First-principles data

[harmonic transition-state theory on optB88-vdW//rev-vdW-DF2] CH3C(O)CCHC(CCH)CH(C)CH2* → CH2CH(C)C(CCH)CHC* + CH3CO* on Ru(10-15) (remark: the same calculation in rev-vdW-DF2 missed its lab check on barriers): log₁₀ of the forward rate constant kf (s⁻¹) at 200 °C = 6.1, log₁₀ of the forward rate constant kf (s⁻¹) at 300 °C = 7.3, log₁₀ of the forward rate constant kf (s⁻¹) at 400 °C = 8.2, 300 °C reverse rate constant per site at unit coverages, log10(k/s⁻¹) = 8.1
[harmonic transition-state theory on optB88-vdW//rev-vdW-DF2] the reaction cyclo[CCCHCHCHCH]* → CCHCHCHCHC* on Rh(111) (remark: the same calculation in rev-vdW-DF2 missed its lab check on barriers; the barrier may be too low, as DFT didn't follow the whole path): log₁₀ of the forward rate constant kf (s⁻¹) at 200 °C = 4.8, log₁₀ of the forward rate constant kf (s⁻¹) at 300 °C = 6.3, log₁₀ of the forward rate constant kf (s⁻¹) at 400 °C = 7.3, log10(k_−1/s⁻¹), reverse step, T = 300 °C = 3.9